First-principles data

α-silicon nitride, -1.5% (0001) biaxial strain by GFN1-xTB (tight binding) => conduction-band effective mass 0.98 m0 [measured: Si3N4 (amorphous): electron mass 0.5 m_e (film, approximate value)]